Calculated properties

Compound	Space group	Functional	Energy of mixing from La2BiAlO6 and Sc2BiAlO6 in the R-3 structure [meV/atom]
LaScBiAlO6	R3	AM05	22.98